The initial uptake of pentakis(dimethylamido)tantalum after the inhibitor aniline (100 Pa; a layer with a one-molecule gap in each cell wherever it stays) on bare Ru(0001) surface relative to amorphous SiO2 with 4.1 OH nm⁻² (precursor partial pressure 10 Pa) was studied in transition-state theory on optB88-vdW//r2SCAN+rVV10 (no better than guessing on published processes) (remark: r2SCAN+rVV10 missed its lab check on sticking probabilities; first steps on ideal surfaces, not a film's selectivity; one patch of a glass that a learned potential made; the slab has a lower form; this approach missed its lab check on selectivity; uptake on Ru(0001) may be too high), where its log10 of the ratio of the uptake rate on Ru(0001) to that on SiO2 at 150 °C equals 0.0, its log10 of the ratio of the uptake rate on Ru(0001) to that on SiO2 at 250 °C equals -1.1 and its log10 of the ratio of the uptake rate on Ru(0001) to that on SiO2 at 350 °C equals -2.5.